Relaxed structures from a DFT study of Sc on Si's site at the Si core of the 90° Shockley partial in SiC (F-43m)

They can include metastable forms and reference structures, such as a clean host or a free molecule. Learned potentials proposed many of the starting structures, and made any amorphous part.

The defect in the dipole's cell (C288ScSi287, charge +1), relaxed in r2SCAN:
576
Lattice="15.0888 -15.1411 0.0158 16.9147 15.1411 -0.0209 0 0 12.3218" pbc="T T T"
C 12.056 -10.419 0.01
Si 13.835 -9.779 0.008
C 8.448 -7.881 0.017
C 13.827 -7.886 0.006
Si 15.609 -7.253 0.005
C 15.651 -5.364 0.005
C 20.929 -5.376 0.005
Si 22.702 -4.782 0.021
Si 6.58 -4.685 0.015
Si 17.437 -4.731 0.002
C 22.755 -2.898 0.022
C 27.844 -2.918 0.006
C 6.326 -2.835 0.015
C 12.221 -2.832 0.002
C 17.546 -2.843 -0.001
Si 2.86 -2.2 0.01
Si 14.045 -2.21 0.002
C 2.616 -0.304 0.02
C 14.285 -0.319 0.004
Si 5.982 0.435 0.022
C 16.272 2.21 -0.004
C 27.267 2.157 0.004
Si 18.078 2.844 -0.007
Si 29.042 2.828 -0.008
Si 12.816 2.891 -0.004
C 18.149 4.732 -0.001
C 23.549 4.684 0.028
C 12.857 4.756 0.003
Si 25.353 5.332 0.004
Si 14.625 5.375 0.001
Si 19.947 5.353 0.004
C 9.338 7.244 -0.003
C 19.961 7.248 0.002
C 14.631 7.252 0.004
Si 11.103 7.854 0.018
Si 16.398 7.886 -0.001
Si 21.751 7.881 0.007
C 11.081 9.715 0.046
C 16.358 9.773 -0.005
C 21.716 9.773 -0.002
Si 12.826 10.355 0.004
Si 18.123 10.407 -0.008
C 18.019 12.3 -0.016
Si 14.468 12.906 -0.019
Si 10.931 0.475 0.098
Si 23.544 2.758 0.064
Si 24.525 -2.322 0.169
C 25.057 -0.499 0.605
Si 8.726 0.534 1.201
C 26.591 -0.494 1.315
C 13.051 -12.938 1.545
Si 14.809 -12.294 1.549
C 14.738 -10.407 1.547
C 20.022 -10.348 1.536
Si 16.502 -9.767 1.547
C 11.136 -7.896 1.549
C 16.493 -7.883 1.545
C 21.775 -7.875 1.538
Si 12.934 -7.26 1.549
Si 23.545 -7.288 1.549
Si 18.261 -7.244 1.544
C 18.296 -5.365 1.543
C 7.562 -5.288 1.546
Si 9.415 -4.688 1.542
Si 14.78 -4.733 1.547
Si 20.07 -4.748 1.545
C 20.154 -2.866 1.538
C 14.894 -2.839 1.549
Si 16.705 -2.206 1.539
C 22.172 -0.379 1.488
C 16.935 -0.318 1.524
Si 18.762 0.313 1.497
Si 30.17 0.312 1.508
C 3.247 2.238 1.534
C 13.636 2.218 1.538
C 18.957 2.201 1.527
C 8.44 2.341 1.478
Si 20.795 2.807 1.532
Si 4.96 2.934 1.518
Si 10.197 2.95 1.531
Si 15.422 2.851 1.538
C 15.489 4.735 1.541
C 20.845 4.711 1.542
C 26.244 4.665 1.538
C 10.215 4.794 1.537
Si 6.69 5.414 1.509
Si 11.986 5.382 1.544
Si 17.272 5.368 1.539
C 17.286 7.258 1.54
C 22.669 7.254 1.549
Si 13.746 7.873 1.546
Si 19.068 7.889 1.539
C 13.711 9.748 1.548
C 19.033 9.785 1.536
Si 15.46 10.394 1.536
Si 20.812 10.429 1.536
C 15.366 12.28 1.523
Si 17.103 12.928 1.524
C 16.89 14.821 1.515
Si 11.133 -9.809 1.552
Si 7.55 -7.226 1.558
C 12.978 -5.359 1.551
C 23.543 -5.443 1.558
Si 25.292 -4.836 1.624
C 3.78 -2.811 1.574
C 9.578 -2.829 1.619
Si 21.928 -2.269 1.552
Si 26.965 -2.329 1.553
Si 5.562 -2.155 1.559
Si 11.364 -2.205 1.559
C 11.711 -0.31 1.585
C 5.3 -0.249 1.604
Si 13.488 0.332 1.552
Si 3.451 0.354 1.563
Si 26.268 2.727 1.551
Si 22.655 5.33 1.567
C 11.986 7.242 1.555
C 25.264 -2.994 1.714
C 24.383 2.108 1.655
Si 23.92 0.234 1.867
C 9.087 -0.281 2.927
Si 8.646 -2.143 3.043
C 29.278 -0.338 3.009
Si 21.341 0.271 3.017
Si 27.399 0.264 2.961
Si 7.571 2.967 3.024
C 7.574 4.811 3.046
C 15.71 -12.925 3.088
Si 17.453 -12.277 3.091
C 12.052 -10.428 3.088
C 17.392 -10.397 3.087
Si 13.833 -9.785 3.087
Si 19.142 -9.747 3.083
C 8.446 -7.887 3.097
C 13.828 -7.891 3.087
C 19.131 -7.88 3.084
Si 10.248 -7.253 3.096
Si 15.61 -7.256 3.085
Si 20.894 -7.266 3.08
C 15.654 -5.367 3.085
C 20.906 -5.412 3.084
C 10.282 -5.348 3.098
Si 22.671 -4.842 3.091
Si 12.099 -4.72 3.097
Si 17.437 -4.733 3.083
Si 6.659 -4.639 3.087
C 22.679 -3.017 3.087
C 27.846 -2.904 3.101
C 12.22 -2.815 3.118
C 17.543 -2.846 3.08
C 6.651 -2.668 3.079
Si 2.847 -2.202 3.096
Si 14.047 -2.205 3.099
Si 19.332 -2.221 3.076
C 2.616 -0.306 3.09
C 14.283 -0.313 3.104
C 19.546 -0.333 3.055
Si 0.812 0.326 3.071
Si 16.103 0.326 3.079
Si 10.861 0.353 3.097
C 11.01 2.238 3.063
C 16.279 2.212 3.075
C 21.656 2.158 3.095
C 27.242 2.162 3.063
C 5.817 2.356 3.062
Si 18.085 2.843 3.071
Si 29.031 2.817 3.059
Si 12.788 2.858 3.077
C 12.842 4.735 3.082
C 18.156 4.736 3.077
C 23.545 4.681 3.128
Si 25.352 5.327 3.086
Si 9.34 5.405 3.073
Si 14.617 5.364 3.081
Si 19.956 5.36 3.081
C 14.626 7.244 3.084
C 9.337 7.254 3.081
C 19.976 7.266 3.079
Si 11.106 7.849 3.101
Si 16.394 7.882 3.08
Si 21.773 7.906 3.083
C 11.09 9.699 3.128
C 16.356 9.769 3.077
C 21.764 9.832 3.074
Si 12.826 10.358 3.093
Si 18.119 10.405 3.074
C 18.011 12.295 3.071
Si 14.462 12.915 3.055
Si 5.976 0.512 3.178
Si 23.532 2.759 3.185
Si 24.359 -2.346 3.266
C 23.845 -0.512 3.729
Si 8.116 0.517 4.274
C 22.306 -0.5 4.403
C 26.733 -0.381 4.546
C 13.037 -12.942 4.621
Si 14.803 -12.3 4.626
C 14.734 -10.412 4.628
C 20.026 -10.358 4.629
Si 11.153 -9.792 4.632
Si 16.499 -9.771 4.626
C 11.15 -7.891 4.631
C 16.491 -7.887 4.625
C 21.776 -7.874 4.621
Si 12.942 -7.258 4.628
Si 23.546 -7.279 4.637
Si 7.548 -7.234 4.636
Si 18.258 -7.248 4.623
C 12.987 -5.362 4.629
C 18.292 -5.372 4.623
C 23.545 -5.427 4.644
C 7.555 -5.301 4.633
Si 20.064 -4.762 4.622
Si 9.378 -4.681 4.63
Si 14.787 -4.734 4.626
C 20.142 -2.889 4.619
C 3.81 -2.826 4.623
C 14.908 -2.843 4.629
Si 21.911 -2.326 4.61
Si 26.958 -2.272 4.631
Si 5.589 -2.158 4.62
Si 16.711 -2.206 4.622
C 16.932 -0.317 4.618
Si 3.416 0.347 4.635
Si 13.441 0.34 4.644
Si 18.742 0.318 4.6
Si 30.147 0.308 4.569
C 3.252 2.234 4.617
C 13.631 2.221 4.619
C 18.945 2.207 4.615
C 8.429 2.322 4.554
Si 15.422 2.849 4.616
Si 20.775 2.822 4.619
Si 26.338 2.806 4.636
Si 4.972 2.92 4.62
Si 10.191 2.909 4.597
C 15.49 4.735 4.62
C 20.838 4.722 4.626
C 26.28 4.709 4.622
C 10.211 4.769 4.609
Si 22.648 5.342 4.648
Si 6.693 5.412 4.596
Si 11.982 5.373 4.625
Si 17.274 5.367 4.618
C 11.984 7.235 4.637
C 17.288 7.257 4.619
C 22.665 7.261 4.63
Si 13.746 7.868 4.626
Si 19.071 7.887 4.619
C 13.714 9.741 4.627
C 19.038 9.783 4.613
Si 15.46 10.395 4.615
Si 20.818 10.421 4.613
C 15.364 12.285 4.603
Si 17.102 12.929 4.604
C 16.884 14.823 4.583
Si 25.301 -4.825 4.682
C 25.278 -2.974 4.738
C 9.415 -2.74 4.651
Si 11.314 -2.171 4.654
C 5.188 -0.282 4.67
C 11.574 -0.276 4.69
C 24.556 2.142 4.74
Si 24.988 0.26 4.953
C 7.817 -0.288 5.989
Si 21.515 0.263 6.046
Si 8.332 -2.155 6.107
C 19.634 -0.335 6.1
C 29.359 -0.341 6.124
Si 27.564 0.263 6.08
C 21.688 2.16 6.136
C 5.867 2.262 6.144
Si 7.578 2.945 6.105
C 7.574 4.795 6.129
Si 9.341 5.392 6.148
C 18.031 12.301 6.145
Si 14.465 12.906 6.142
C 15.708 -12.927 6.167
Si 17.452 -12.278 6.169
C 12.057 -10.425 6.171
C 17.393 -10.395 6.166
Si 13.836 -9.783 6.169
Si 19.142 -9.735 6.161
C 8.446 -7.882 6.178
C 13.831 -7.891 6.167
C 19.137 -7.865 6.162
Si 10.249 -7.252 6.167
Si 15.612 -7.256 6.166
Si 20.905 -7.246 6.161
C 15.657 -5.367 6.165
C 20.929 -5.377 6.166
C 10.284 -5.337 6.156
Si 22.702 -4.783 6.182
Si 6.607 -4.7 6.173
Si 12.102 -4.726 6.164
Si 17.441 -4.731 6.163
C 22.755 -2.898 6.183
C 27.842 -2.918 6.167
C 6.53 -2.803 6.169
C 12.21 -2.829 6.164
C 17.553 -2.843 6.16
Si 2.878 -2.2 6.17
Si 14.048 -2.205 6.163
Si 19.346 -2.218 6.151
C 2.623 -0.308 6.181
C 14.287 -0.316 6.164
Si 0.805 0.324 6.157
Si 16.093 0.325 6.152
Si 6.038 0.373 6.18
C 16.274 2.212 6.157
C 27.266 2.155 6.165
C 11.059 2.341 6.152
Si 18.079 2.845 6.154
Si 23.544 2.758 6.225
Si 29.042 2.825 6.153
Si 12.822 2.899 6.158
C 18.151 4.735 6.16
C 23.549 4.684 6.189
C 12.861 4.762 6.165
Si 25.352 5.33 6.165
Si 14.628 5.379 6.162
Si 19.95 5.357 6.165
C 9.338 7.243 6.157
C 14.634 7.255 6.165
C 19.967 7.256 6.162
Si 11.103 7.854 6.179
Si 16.4 7.888 6.16
Si 21.758 7.888 6.168
C 11.08 9.714 6.207
C 16.363 9.775 6.156
C 21.734 9.792 6.158
Si 12.826 10.355 6.165
Si 18.128 10.409 6.153
Si 24.524 -2.322 6.33
Si 10.924 0.499 6.278
C 25.057 -0.499 6.766
Si 8.787 0.515 7.349
C 26.59 -0.494 7.476
C 9.417 -2.732 7.598
C 22.172 -0.379 7.648
C 8.441 2.323 7.628
C 13.052 -12.939 7.705
Si 14.81 -12.295 7.708
C 14.739 -10.409 7.708
C 20.026 -10.36 7.689
Si 11.134 -9.813 7.71
Si 16.502 -9.768 7.706
C 11.14 -7.903 7.704
C 16.494 -7.884 7.705
C 21.774 -7.875 7.698
Si 12.936 -7.264 7.706
Si 23.545 -7.288 7.71
Si 7.549 -7.232 7.722
Si 18.261 -7.245 7.703
C 12.983 -5.363 7.703
C 18.297 -5.365 7.703
C 23.543 -5.443 7.719
C 7.556 -5.296 7.711
Si 9.379 -4.674 7.673
Si 14.785 -4.734 7.703
Si 20.071 -4.748 7.706
C 20.155 -2.865 7.7
C 3.825 -2.811 7.717
C 14.905 -2.84 7.7
Si 21.928 -2.269 7.713
Si 26.964 -2.329 7.715
Si 5.615 -2.154 7.736
Si 11.349 -2.17 7.687
Si 16.712 -2.205 7.695
C 11.726 -0.298 7.747
C 16.938 -0.317 7.683
Si 13.494 0.334 7.715
Si 18.764 0.314 7.657
Si 30.17 0.311 7.668
Si 3.462 0.35 7.717
C 3.255 2.233 7.691
C 13.64 2.221 7.7
C 18.958 2.202 7.687
Si 26.267 2.727 7.712
Si 20.795 2.808 7.693
Si 4.972 2.917 7.671
Si 15.424 2.853 7.699
Si 10.197 2.95 7.688
C 15.492 4.737 7.702
C 20.845 4.712 7.703
C 26.244 4.664 7.7
C 10.215 4.795 7.699
Si 22.655 5.331 7.728
Si 6.69 5.414 7.667
Si 11.987 5.383 7.705
Si 17.274 5.37 7.7
C 11.986 7.243 7.716
C 17.289 7.26 7.701
C 22.669 7.255 7.711
Si 13.746 7.873 7.707
Si 19.072 7.892 7.701
C 13.712 9.749 7.708
C 19.041 9.789 7.697
Si 15.461 10.395 7.696
Si 20.823 10.429 7.698
C 15.366 12.28 7.681
Si 17.103 12.928 7.68
C 16.89 14.82 7.673
Si 25.292 -4.836 7.785
C 5.326 -0.26 7.764
C 24.383 2.108 7.816
C 25.263 -2.995 7.875
Si 23.92 0.234 8.029
C 9.076 -0.268 9.093
Si 27.399 0.264 9.122
C 15.71 -12.925 9.247
Si 17.453 -12.276 9.247
C 12.052 -10.428 9.249
C 17.392 -10.397 9.245
Si 13.833 -9.785 9.247
Si 19.142 -9.747 9.238
C 13.828 -7.892 9.246
C 19.131 -7.88 9.241
Si 15.61 -7.256 9.245
Si 20.894 -7.266 9.24
Si 10.248 -7.25 9.237
C 15.654 -5.367 9.244
C 20.906 -5.412 9.245
C 10.281 -5.34 9.215
Si 12.1 -4.718 9.238
Si 17.437 -4.732 9.243
C 22.678 -3.017 9.249
C 12.224 -2.815 9.231
C 17.544 -2.845 9.24
Si 2.85 -2.201 9.242
Si 14.051 -2.204 9.238
Si 19.332 -2.221 9.237
Si 8.643 -2.129 9.188
C 2.618 -0.305 9.241
C 19.546 -0.332 9.216
C 29.278 -0.338 9.169
Si 0.812 0.327 9.227
Si 16.107 0.326 9.24
Si 21.342 0.271 9.178
C 11.011 2.24 9.222
C 16.281 2.212 9.236
C 27.242 2.162 9.224
C 5.815 2.358 9.225
Si 18.086 2.844 9.232
Si 29.031 2.817 9.22
Si 12.788 2.859 9.236
Si 7.571 2.969 9.172
C 12.843 4.735 9.243
C 18.157 4.736 9.238
C 7.572 4.813 9.202
Si 25.352 5.328 9.248
Si 9.339 5.406 9.234
Si 14.617 5.365 9.241
Si 19.957 5.36 9.243
C 14.626 7.244 9.245
C 9.337 7.255 9.242
C 19.977 7.266 9.241
Si 16.395 7.882 9.24
Si 21.774 7.907 9.248
C 16.357 9.77 9.236
C 21.765 9.833 9.239
Si 18.12 10.405 9.233
C 18.013 12.296 9.218
Si 14.462 12.915 9.214
C 8.446 -7.885 9.258
Si 22.671 -4.842 9.252
Si 6.66 -4.636 9.262
C 27.847 -2.904 9.261
C 6.653 -2.667 9.268
C 14.294 -0.312 9.261
Si 10.863 0.355 9.259
Si 5.969 0.515 9.341
C 21.657 2.159 9.256
Si 23.533 2.759 9.346
C 23.546 4.682 9.289
Si 11.107 7.849 9.262
C 11.09 9.7 9.289
Si 12.826 10.358 9.254
Si 24.358 -2.346 9.427
C 23.845 -0.512 9.891
Si 8.098 0.548 10.442
C 9.568 -2.811 10.634
C 22.305 -0.5 10.564
C 26.734 -0.381 10.707
Si 30.148 0.309 10.729
C 8.428 2.348 10.702
C 16.885 14.824 10.74
C 13.036 -12.941 10.782
Si 14.802 -12.298 10.786
C 14.734 -10.41 10.788
C 20.022 -10.347 10.784
Si 11.151 -9.786 10.79
Si 16.5 -9.77 10.786
C 11.147 -7.883 10.783
C 16.49 -7.885 10.786
C 21.777 -7.873 10.782
Si 12.939 -7.254 10.785
Si 23.546 -7.278 10.798
Si 7.55 -7.225 10.801
Si 18.258 -7.248 10.782
C 12.983 -5.358 10.781
C 18.291 -5.372 10.784
C 23.545 -5.426 10.805
C 7.562 -5.287 10.799
Si 20.063 -4.762 10.783
Si 25.301 -4.824 10.844
Si 9.41 -4.679 10.764
Si 14.784 -4.732 10.783
C 20.14 -2.889 10.781
C 3.771 -2.822 10.769
C 14.9 -2.841 10.782
Si 21.91 -2.326 10.771
Si 26.959 -2.272 10.792
Si 5.545 -2.157 10.802
Si 11.342 -2.198 10.779
Si 16.706 -2.205 10.78
C 5.172 -0.27 10.827
C 11.585 -0.29 10.839
C 16.933 -0.318 10.779
Si 13.448 0.336 10.799
Si 18.742 0.318 10.762
Si 3.403 0.355 10.792
C 3.243 2.24 10.775
C 13.629 2.218 10.779
C 18.945 2.207 10.776
Si 15.422 2.848 10.776
Si 20.775 2.822 10.781
Si 26.338 2.807 10.797
Si 4.96 2.937 10.778
Si 10.187 2.914 10.753
C 15.489 4.734 10.781
C 20.838 4.722 10.787
C 26.28 4.71 10.782
C 10.213 4.772 10.77
Si 22.649 5.343 10.809
Si 6.692 5.413 10.755
Si 11.982 5.374 10.785
Si 17.273 5.365 10.779
C 11.985 7.236 10.798
C 17.286 7.255 10.78
C 22.667 7.262 10.792
Si 13.746 7.868 10.786
Si 19.068 7.885 10.781
C 13.714 9.741 10.787
C 19.031 9.781 10.773
Si 15.459 10.395 10.775
Si 20.81 10.422 10.776
C 15.365 12.285 10.761
Si 17.103 12.93 10.759
C 25.279 -2.974 10.9
C 24.557 2.142 10.901
Si 24.988 0.26 11.114
C 7.713 -0.11 12.156
Si 21.514 0.262 12.208
Si 27.565 0.264 12.241
C 15.704 -12.925 12.328
Si 17.447 -12.275 12.331
C 17.392 -10.392 12.327
Si 19.141 -9.73 12.323
C 19.136 -7.862 12.324
Si 10.25 -7.248 12.326
Si 20.905 -7.246 12.323
C 10.291 -5.342 12.315
Si 12.104 -4.725 12.324
Sc 8.363 -2.156 12.28
Si 19.342 -2.218 12.313
C 19.633 -0.336 12.262
C 29.36 -0.341 12.285
Si 0.801 0.326 12.318
Si 16.092 0.323 12.313
C 21.688 2.16 12.297
C 5.832 2.307 12.308
C 11.046 2.322 12.312
Si 7.567 2.946 12.264
C 7.571 4.798 12.291
Si 9.339 5.393 12.308
